Task: estimate the LDA result for a two-dimensional (2D) nanosheet of CoO2 (cobalt(IV) oxide) (two monolayers stacked with a 180° twist, oxygen above cobalt).
Answer: net magnetization 0.27 Bohr magnetons per atom